Within r2SCAN meta-GGA, Zn at the (20-21)[1-210] symmetric tilt grain boundary in hcp Ru (one solute atom per 0.72 nm²) (remark: this method missed its lab check) is found to have a solute binding energy at the most stable site relative to a substitutional site in bulk Ru, negative if bound of -0.75 eV.